[transition-state theory on rev-vdW-DF2//r2SCAN+rVV10] bare Cu(110), reaction H2 → H* + H*, 1.08 nm² cell, gas at 10 Pa (remark: r2SCAN+rVV10 missed its lab check on barriers): Arrhenius activation energy of the reaction from the adsorbed state (250 °C) = 0.43 eV, log10 of the rate constant of the reaction from the adsorbed state in s⁻¹ (250 °C) = 8.5, log10 of the reverse rate constant in s⁻¹ (250 °C) = 5.9, log10 of the reaction probability per collision (250 °C) = -6.5
[r²SCAN] amorphous indium gallium zinc oxide with an atomic ratio of In:Ga:Zn = 1:1:2, O atom (bonded to 1 In, 1 Ga and 1 Zn at 1.88 to 2.10 Å), defect-free, quenched sample 1 (remark: such values missed their lab check; a learned potential made the glass): quadrupole coupling C_Q of ¹⁷O = 3.03 MHz, field-gradient asymmetry η = 0.49